Relaxed structures from a DFT study of the etch step (*Ge)Ge(OH)3 + HF(g) → *GeH + GeF(OH)3(g) (HF breaking the last Ge-Ge back bond; once the site has reacted with 2 H2O) on Ge(100)-(2×1), with one H on each dimer atom

They can include metastable forms, forms that only their symmetry keeps from distorting, and reference structures, such as a clean host or a free molecule. Many lattices were held, and may come from another functional. Learned potentials proposed many of the starting structures, and made any amorphous part.

A slab (1 F, 56 Ge, 29 H and 3 O atoms), relaxed in r2SCAN+rVV10 with the first 32 atoms held:
89
Lattice="11.3135 0 0 0 11.3135 0 0 0 27.5" pbc="T T F"
H 3.677 0.849 6.007
H 9.331 0.846 6
H 4.808 1.98 6.007
H 10.467 1.982 6
H 0.846 3.674 6
H 6.505 3.677 6.007
H 1.982 4.811 6
H 7.637 4.808 6.007
H 3.674 6.503 6
H 9.334 6.505 6.007
H 4.811 7.639 6
H 10.465 7.637 6.007
H 0.849 9.334 6.007
H 6.503 9.331 6
H 1.98 10.465 6.007
H 7.639 10.467 6
Ge 2.828 0 6.937
Ge 8.485 0 6.937
Ge 0 2.828 6.937
Ge 5.657 2.828 6.937
Ge 2.828 5.657 6.937
Ge 8.485 5.657 6.937
Ge 0 8.485 6.937
Ge 5.657 8.485 6.937
Ge 1.414 1.414 8.352
Ge 7.071 1.414 8.352
Ge 4.243 4.243 8.352
Ge 9.899 4.243 8.352
Ge 1.414 7.071 8.352
Ge 7.071 7.071 8.352
Ge 4.243 9.899 8.352
Ge 9.899 9.899 8.352
Ge 5.667 0.015 9.778
Ge 11.288 0.021 9.758
Ge 2.829 2.847 9.77
Ge 8.501 2.798 9.764
Ge 0.021 5.637 9.754
Ge 5.628 5.68 9.764
Ge 2.853 8.451 9.755
Ge 8.467 8.497 9.765
Ge 7.074 4.253 11.092
Ge 9.908 7.058 11.103
Ge 1.416 9.889 11.069
Ge 4.272 1.474 11.177
Ge 1.422 4.241 11.23
Ge 7.061 9.906 11.226
Ge 9.89 1.406 11.26
Ge 4.242 7.07 11.268
Ge 2.837 11.285 12.436
Ge 8.498 5.625 12.464
Ge 0.006 8.484 12.458
Ge 5.734 2.906 12.596
Ge 0.013 2.831 12.68
Ge 2.784 5.673 12.72
Ge 5.659 8.513 12.692
Ge 8.468 11.285 12.709
Ge 1.419 1.249 13.943
Ge 7.194 7.052 13.928
Ge 9.864 4.301 14.004
Ge 1.321 7.156 14.038
Ge 9.952 9.785 14.016
Ge 4.16 9.965 14.017
Ge 7.025 1.451 14.073
Ge 4.172 4.137 14.078
H 6.348 6.04 14.726
Ge 3.246 2.172 15.216
Ge 5.106 0.505 15.285
Ge 10.786 6.174 15.288
Ge 9.008 7.925 15.286
Ge 2.296 9.013 15.287
Ge 0.494 10.745 15.269
Ge 8.459 2.896 15.412
F 5.843 8.807 16.204
H 9.358 2.036 16.326
H 7.592 3.788 16.326
Ge 4.531 5.107 16.319
H 5.675 7.906 16.538
O 2.844 5.603 16.629
H 2.836 2.545 16.664
H 11.153 5.787 16.737
H 8.619 8.304 16.729
H 2.673 8.659 16.743
H 0.134 11.184 16.706
H 5.427 0.183 16.759
O 5.435 6.52 17.031
H 4.854 3.079 17.455
H 2.772 6.051 17.481
O 5.143 3.991 17.575
H 6.154 6.174 17.575

A slab (1 F, 56 Ge, 29 H and 3 O atoms), relaxed in r2SCAN+rVV10 with the first 32 atoms held:
89
Lattice="11.3135 0 0 0 11.3135 0 0 0 27.5" pbc="T T F"
H 3.677 0.849 6.007
H 9.331 0.846 6
H 4.808 1.98 6.007
H 10.467 1.982 6
H 0.846 3.674 6
H 6.505 3.677 6.007
H 1.982 4.811 6
H 7.637 4.808 6.007
H 3.674 6.503 6
H 9.334 6.505 6.007
H 4.811 7.639 6
H 10.465 7.637 6.007
H 0.849 9.334 6.007
H 6.503 9.331 6
H 1.98 10.465 6.007
H 7.639 10.467 6
Ge 2.828 0 6.937
Ge 8.485 0 6.937
Ge 0 2.828 6.937
Ge 5.657 2.828 6.937
Ge 2.828 5.657 6.937
Ge 8.485 5.657 6.937
Ge 0 8.485 6.937
Ge 5.657 8.485 6.937
Ge 1.414 1.414 8.352
Ge 7.071 1.414 8.352
Ge 4.243 4.243 8.352
Ge 9.899 4.243 8.352
Ge 1.414 7.071 8.352
Ge 7.071 7.071 8.352
Ge 4.243 9.899 8.352
Ge 9.899 9.899 8.352
Ge 11.289 0.025 9.76
Ge 2.824 2.845 9.767
Ge 8.506 2.806 9.767
Ge 0.01 5.641 9.756
Ge 5.632 5.681 9.764
Ge 2.854 8.459 9.763
Ge 8.465 8.494 9.764
Ge 5.672 11.306 9.764
Ge 4.27 1.439 11.135
Ge 7.066 4.245 11.096
Ge 9.885 7.049 11.115
Ge 1.417 9.902 11.081
Ge 1.412 4.247 11.224
Ge 7.057 9.891 11.232
Ge 9.899 1.415 11.266
Ge 4.241 7.067 11.27
Ge 11.306 8.493 12.446
Ge 5.684 2.874 12.53
Ge 8.465 5.628 12.498
Ge 2.832 11.312 12.457
Ge 0.025 2.841 12.698
Ge 2.797 5.648 12.703
Ge 5.655 8.499 12.719
Ge 8.46 11.295 12.693
Ge 1.489 1.331 14.003
Ge 7.005 1.461 14.029
Ge 4.213 4.13 14.024
Ge 9.852 4.302 14.018
Ge 7.2 7.07 13.996
Ge 1.325 7.161 14.001
Ge 9.972 9.833 13.996
Ge 4.158 9.981 14.026
H 6.43 6.123 14.933
H 5.083 4.96 14.977
Ge 5.118 0.525 15.295
Ge 3.323 2.267 15.304
Ge 10.785 6.197 15.274
Ge 9.041 7.989 15.282
Ge 2.262 9.047 15.263
Ge 0.495 10.811 15.257
Ge 8.413 2.902 15.399
H 9.29 2.041 16.336
H 7.522 3.792 16.292
F 5.093 7.673 16.457
H 5.495 0.129 16.742
H 2.939 2.652 16.747
H 11.193 5.833 16.726
H 8.64 8.362 16.729
H 2.574 8.681 16.744
H 0.107 11.194 16.704
O 3.012 5.753 16.944
H 2.29 6.392 16.871
Ge 4.466 6.485 17.565
O 5.564 5.142 17.715
H 6.332 5.373 18.25
H 4.4 8.299 18.947
O 4.304 7.35 19.081

A slab (1 F, 56 Ge, 29 H and 3 O atoms), relaxed in r2SCAN+rVV10 with the first 32 atoms held:
89
Lattice="11.3135 0 0 0 11.3135 0 0 0 27.5" pbc="T T F"
H 3.677 0.849 6.007
H 9.331 0.846 6
H 4.808 1.98 6.007
H 10.467 1.982 6
H 0.846 3.674 6
H 6.505 3.677 6.007
H 1.982 4.811 6
H 7.637 4.808 6.007
H 3.674 6.503 6
H 9.334 6.505 6.007
H 4.811 7.639 6
H 10.465 7.637 6.007
H 0.849 9.334 6.007
H 6.503 9.331 6
H 1.98 10.465 6.007
H 7.639 10.467 6
Ge 2.828 0 6.937
Ge 8.485 0 6.937
Ge 0 2.828 6.937
Ge 5.657 2.828 6.937
Ge 2.828 5.657 6.937
Ge 8.485 5.657 6.937
Ge 0 8.485 6.937
Ge 5.657 8.485 6.937
Ge 1.414 1.414 8.352
Ge 7.071 1.414 8.352
Ge 4.243 4.243 8.352
Ge 9.899 4.243 8.352
Ge 1.414 7.071 8.352
Ge 7.071 7.071 8.352
Ge 4.243 9.899 8.352
Ge 9.899 9.899 8.352
Ge 0.017 5.636 9.742
Ge 5.667 0.008 9.783
Ge 11.29 0.024 9.761
Ge 2.83 2.842 9.771
Ge 8.505 2.799 9.764
Ge 5.627 5.682 9.764
Ge 2.852 8.457 9.758
Ge 8.465 8.495 9.762
Ge 7.085 4.262 11.088
Ge 9.918 7.063 11.092
Ge 1.423 9.901 11.079
Ge 4.279 1.475 11.183
Ge 1.4 4.233 11.21
Ge 7.051 9.884 11.234
Ge 9.893 1.409 11.264
Ge 4.228 7.061 11.269
Ge 8.521 5.63 12.455
Ge 0.006 8.491 12.452
Ge 2.846 11.296 12.46
Ge 5.738 2.922 12.588
Ge 0.019 2.835 12.694
Ge 2.747 5.66 12.69
Ge 5.649 8.48 12.715
Ge 8.462 11.28 12.689
Ge 7.212 7.025 13.939
Ge 1.443 1.274 13.981
Ge 4.15 4.148 14.041
Ge 9.863 4.308 14.018
Ge 1.304 7.153 14.036
Ge 9.948 9.797 13.995
Ge 4.151 9.949 14.037
Ge 7.026 1.447 14.05
H 6.47 5.925 14.734
Ge 5.116 0.507 15.28
Ge 3.279 2.207 15.262
Ge 10.771 6.187 15.311
Ge 9.008 7.953 15.289
Ge 2.269 9.015 15.296
Ge 0.481 10.757 15.262
Ge 8.521 2.814 15.4
Ge 4.431 5.467 16.085
H 9.489 1.877 16.157
O 4.91 7.156 16.367
H 7.731 3.602 16.462
O 2.722 5.497 16.597
H 5.477 0.158 16.745
H 2.934 2.595 16.718
H 5.83 7.19 16.68
H 8.603 8.396 16.707
H 0.105 11.172 16.703
H 11.137 5.813 16.761
H 2.598 8.676 16.764
H 5.484 3.707 17.304
H 2.594 6.19 17.258
O 5.402 4.662 17.41
F 7.39 6.158 17.519
H 6.707 5.472 17.571

A slab (1 F, 56 Ge, 29 H and 3 O atoms), relaxed in r2SCAN+rVV10 with the first 32 atoms held:
89
Lattice="11.3135 0 0 0 11.3135 0 0 0 27.5" pbc="T T F"
H 3.677 0.849 6.007
H 9.331 0.846 6
H 4.808 1.98 6.007
H 10.467 1.982 6
H 0.846 3.674 6
H 6.505 3.677 6.007
H 1.982 4.811 6
H 7.637 4.808 6.007
H 3.674 6.503 6
H 9.334 6.505 6.007
H 4.811 7.639 6
H 10.465 7.637 6.007
H 0.849 9.334 6.007
H 6.503 9.331 6
H 1.98 10.465 6.007
H 7.639 10.467 6
Ge 2.828 0 6.937
Ge 8.485 0 6.937
Ge 0 2.828 6.937
Ge 5.657 2.828 6.937
Ge 2.828 5.657 6.937
Ge 8.485 5.657 6.937
Ge 0 8.485 6.937
Ge 5.657 8.485 6.937
Ge 1.414 1.414 8.352
Ge 7.071 1.414 8.352
Ge 4.243 4.243 8.352
Ge 9.899 4.243 8.352
Ge 1.414 7.071 8.352
Ge 7.071 7.071 8.352
Ge 4.243 9.899 8.352
Ge 9.899 9.899 8.352
Ge 0.017 5.636 9.744
Ge 5.668 0.006 9.78
Ge 11.288 0.025 9.762
Ge 2.83 2.844 9.769
Ge 8.504 2.801 9.767
Ge 5.63 5.681 9.765
Ge 2.853 8.457 9.76
Ge 8.467 8.49 9.762
Ge 7.088 4.266 11.097
Ge 9.914 7.055 11.099
Ge 1.42 9.899 11.078
Ge 4.28 1.474 11.175
Ge 1.4 4.232 11.211
Ge 7.049 9.877 11.226
Ge 9.891 1.408 11.267
Ge 4.237 7.065 11.269
Ge 2.839 11.306 12.45
Ge 8.513 5.633 12.48
Ge 0.001 8.49 12.452
Ge 5.741 2.913 12.584
Ge 0.01 2.847 12.694
Ge 2.752 5.663 12.684
Ge 5.651 8.484 12.722
Ge 8.453 11.27 12.68
Ge 1.437 1.284 13.974
Ge 7.03 1.44 14.048
Ge 4.154 4.143 14.033
Ge 9.851 4.3 14.043
Ge 7.213 7.041 13.968
Ge 1.298 7.145 14.029
Ge 9.936 9.79 13.996
Ge 4.146 9.96 14.022
H 6.479 5.915 14.742
Ge 3.29 2.198 15.249
Ge 0.467 10.768 15.25
Ge 5.124 0.5 15.282
Ge 10.772 6.184 15.322
Ge 9.014 7.954 15.319
Ge 2.25 9.031 15.261
Ge 8.615 2.691 15.403
H 9.675 1.659 15.859
Ge 4.603 5.487 16.023
O 4.888 7.249 16.022
H 4.229 7.652 16.606
H 5.463 0.15 16.749
H 2.918 2.587 16.707
H 7.958 3.266 16.659
H 8.622 8.415 16.732
H 2.581 8.701 16.741
H 0.116 11.165 16.701
H 11.189 5.813 16.759
H 2.656 4.649 17.025
O 5.866 4.778 17.135
H 7.286 5.383 17.144
O 3.141 5.482 17.061
F 8.187 5.739 17.143
H 5.507 4.767 18.032

A slab (1 F, 56 Ge, 29 H and 3 O atoms), relaxed in r2SCAN+rVV10 with the first 32 atoms held:
89
Lattice="11.3135 0 0 0 11.3135 0 0 0 27.5" pbc="T T F"
H 3.677 0.849 6.007
H 9.331 0.846 6
H 4.808 1.98 6.007
H 10.467 1.982 6
H 0.846 3.674 6
H 6.505 3.677 6.007
H 1.982 4.811 6
H 7.637 4.808 6.007
H 3.674 6.503 6
H 9.334 6.505 6.007
H 4.811 7.639 6
H 10.465 7.637 6.007
H 0.849 9.334 6.007
H 6.503 9.331 6
H 1.98 10.465 6.007
H 7.639 10.467 6
Ge 2.828 0 6.937
Ge 8.485 0 6.937
Ge 0 2.828 6.937
Ge 5.657 2.828 6.937
Ge 2.828 5.657 6.937
Ge 8.485 5.657 6.937
Ge 0 8.485 6.937
Ge 5.657 8.485 6.937
Ge 1.414 1.414 8.352
Ge 7.071 1.414 8.352
Ge 4.243 4.243 8.352
Ge 9.899 4.243 8.352
Ge 1.414 7.071 8.352
Ge 7.071 7.071 8.352
Ge 4.243 9.899 8.352
Ge 9.899 9.899 8.352
Ge 0.019 5.635 9.745
Ge 5.666 0.012 9.782
Ge 11.288 0.024 9.761
Ge 2.831 2.843 9.772
Ge 8.503 2.798 9.766
Ge 5.628 5.68 9.764
Ge 2.854 8.454 9.756
Ge 8.466 8.496 9.763
Ge 7.076 4.255 11.094
Ge 9.917 7.061 11.093
Ge 1.422 9.897 11.073
Ge 4.281 1.48 11.186
Ge 1.405 4.232 11.216
Ge 7.061 9.899 11.23
Ge 9.894 1.409 11.266
Ge 4.228 7.058 11.267
Ge 2.834 11.302 12.447
Ge 8.521 5.621 12.452
Ge 0.009 8.487 12.451
Ge 5.733 2.923 12.607
Ge 0.018 2.832 12.695
Ge 2.759 5.655 12.701
Ge 5.655 8.492 12.691
Ge 8.465 11.289 12.702
Ge 7.217 7.035 13.919
Ge 1.449 1.278 13.983
Ge 9.86 4.3 14.022
Ge 1.307 7.147 14.034
Ge 9.955 9.793 13.996
Ge 4.16 9.97 14.016
Ge 7.028 1.453 14.069
Ge 4.155 4.155 14.074
H 6.414 5.982 14.714
Ge 5.114 0.514 15.293
Ge 3.274 2.202 15.278
Ge 10.772 6.182 15.307
Ge 9.011 7.948 15.284
Ge 2.275 9.015 15.277
Ge 0.487 10.76 15.263
Ge 8.486 2.854 15.423
H 4.992 7.629 16.096
H 9.434 1.95 16.24
Ge 4.434 5.3 16.229
H 7.656 3.695 16.405
O 2.698 5.487 16.6
H 5.465 0.125 16.747
H 2.894 2.562 16.726
O 5.153 6.911 16.722
H 8.597 8.39 16.7
H 2.651 8.658 16.735
H 0.125 11.158 16.711
H 11.13 5.813 16.76
H 6.581 6.594 17.252
O 5.146 4.283 17.491
H 2.571 5.79 17.508
F 7.361 6.124 17.579
H 6.02 4.62 17.744

A slab (1 F, 56 Ge, 29 H and 3 O atoms), relaxed in r2SCAN+rVV10 with the first 32 atoms held:
89
Lattice="11.3135 0 0 0 11.3135 0 0 0 27.5" pbc="T T F"
H 3.677 0.849 6.007
H 9.331 0.846 6
H 4.808 1.98 6.007
H 10.467 1.982 6
H 0.846 3.674 6
H 6.505 3.677 6.007
H 1.982 4.811 6
H 7.637 4.808 6.007
H 3.674 6.503 6
H 9.334 6.505 6.007
H 4.811 7.639 6
H 10.465 7.637 6.007
H 0.849 9.334 6.007
H 6.503 9.331 6
H 1.98 10.465 6.007
H 7.639 10.467 6
Ge 2.828 0 6.937
Ge 8.485 0 6.937
Ge 0 2.828 6.937
Ge 5.657 2.828 6.937
Ge 2.828 5.657 6.937
Ge 8.485 5.657 6.937
Ge 0 8.485 6.937
Ge 5.657 8.485 6.937
Ge 1.414 1.414 8.352
Ge 7.071 1.414 8.352
Ge 4.243 4.243 8.352
Ge 9.899 4.243 8.352
Ge 1.414 7.071 8.352
Ge 7.071 7.071 8.352
Ge 4.243 9.899 8.352
Ge 9.899 9.899 8.352
Ge 5.664 0.021 9.758
Ge 11.286 0.022 9.761
Ge 2.831 2.847 9.773
Ge 8.5 2.799 9.765
Ge 0.031 5.632 9.764
Ge 5.628 5.678 9.766
Ge 2.849 8.448 9.757
Ge 8.471 8.491 9.761
Ge 7.06 4.238 11.099
Ge 9.896 7.038 11.109
Ge 1.413 9.886 11.072
Ge 4.27 1.458 11.166
Ge 7.071 9.933 11.186
Ge 9.892 1.415 11.263
Ge 1.448 4.248 11.252
Ge 4.246 7.073 11.27
Ge 2.829 11.29 12.439
Ge 8.468 5.614 12.48
Ge 11.305 8.479 12.452
Ge 5.722 2.869 12.59
Ge 5.657 8.57 12.634
Ge 0.014 2.848 12.68
Ge 8.458 11.285 12.696
Ge 2.835 5.663 12.768
Ge 1.43 1.276 13.944
Ge 7.159 7.112 13.873
Ge 9.832 4.283 14.021
Ge 1.304 7.149 14.033
Ge 9.941 9.789 14.005
Ge 4.156 9.97 14.015
Ge 7.004 1.42 14.081
Ge 4.233 4.089 14.133
H 6.144 6.204 14.592
Ge 0.48 10.766 15.246
Ge 5.086 0.495 15.325
Ge 3.23 2.169 15.284
Ge 10.746 6.173 15.29
Ge 8.973 7.939 15.277
Ge 2.272 9.031 15.269
Ge 8.586 2.71 15.409
H 9.633 1.702 15.938
Ge 5.185 4.907 16.283
H 3.177 6.201 16.496
H 7.94 3.387 16.624
F 5.494 8.228 16.624
H 2.739 2.538 16.696
H 11.124 5.81 16.746
H 8.556 8.323 16.712
H 2.621 8.684 16.734
H 0.129 11.175 16.694
H 5.443 0.094 16.768
H 4.818 7.542 16.762
O 6.707 5.586 16.911
O 4.052 6.211 16.903
H 6.679 6.555 16.872
O 5.094 3.469 17.333
H 5.688 3.603 18.083

A slab (55 Ge and 26 H atoms), relaxed in r2SCAN+rVV10 with the first 32 atoms held:
81
Lattice="11.3135 0 0 0 11.3135 0 0 0 27.5" pbc="T T F"
H 3.677 0.849 6.007
H 9.331 0.846 6
H 4.808 1.98 6.007
H 10.467 1.982 6
H 0.846 3.674 6
H 6.505 3.677 6.007
H 1.982 4.811 6
H 7.637 4.808 6.007
H 3.674 6.503 6
H 9.334 6.505 6.007
H 4.811 7.639 6
H 10.465 7.637 6.007
H 0.849 9.334 6.007
H 6.503 9.331 6
H 1.98 10.465 6.007
H 7.639 10.467 6
Ge 2.828 0 6.937
Ge 8.485 0 6.937
Ge 0 2.828 6.937
Ge 5.657 2.828 6.937
Ge 2.828 5.657 6.937
Ge 8.485 5.657 6.937
Ge 0 8.485 6.937
Ge 5.657 8.485 6.937
Ge 1.414 1.414 8.352
Ge 7.071 1.414 8.352
Ge 4.243 4.243 8.352
Ge 9.899 4.243 8.352
Ge 1.414 7.071 8.352
Ge 7.071 7.071 8.352
Ge 4.243 9.899 8.352
Ge 9.899 9.899 8.352
Ge 11.29 0.023 9.759
Ge 2.822 2.845 9.765
Ge 8.509 2.805 9.767
Ge 0.006 5.64 9.761
Ge 5.633 5.68 9.762
Ge 2.858 8.457 9.76
Ge 8.469 8.491 9.766
Ge 5.674 11.307 9.761
Ge 4.271 1.439 11.13
Ge 7.07 4.247 11.095
Ge 9.876 7.043 11.132
Ge 1.418 9.896 11.076
Ge 1.41 4.242 11.224
Ge 7.07 9.901 11.225
Ge 9.9 1.411 11.264
Ge 4.247 7.068 11.268
Ge 2.83 0 12.447
Ge 0.005 8.481 12.447
Ge 5.697 2.864 12.52
Ge 8.448 5.623 12.524
Ge 0.021 2.836 12.7
Ge 2.8 5.643 12.695
Ge 5.669 8.515 12.697
Ge 8.478 11.288 12.7
Ge 1.486 1.316 14.003
Ge 7.014 1.457 14.027
Ge 4.222 4.124 14.006
Ge 9.854 4.299 14.029
Ge 1.335 7.147 14.003
Ge 7.192 7.1 14.013
Ge 10.002 9.826 14.002
Ge 4.163 9.982 14.002
H 5.063 4.964 14.98
H 6.351 6.247 14.987
Ge 5.122 0.519 15.282
Ge 3.327 2.259 15.279
Ge 10.798 6.188 15.283
Ge 9.063 7.989 15.286
Ge 2.308 9.006 15.264
Ge 0.539 10.776 15.268
Ge 8.415 2.896 15.406
H 9.286 2.025 16.337
H 7.526 3.784 16.305
H 5.491 0.13 16.733
H 2.946 2.652 16.724
H 11.187 5.817 16.733
H 8.673 8.371 16.732
H 2.691 8.624 16.713
H 0.153 11.158 16.716

A free molecule (1 F, 1 Ge, 3 H and 3 O atoms), relaxed in r2SCAN+rVV10:
8
pbc="F F F"
Ge -0.057 -0.033 -0.04
O -0.733 0.107 1.56
H -1.495 0.696 1.587
O 1.313 -1.111 -0.025
H 1.059 -2.021 0.163
O 0.416 1.542 -0.622
H 0.756 1.513 -1.523
F -1.259 -0.691 -1.1
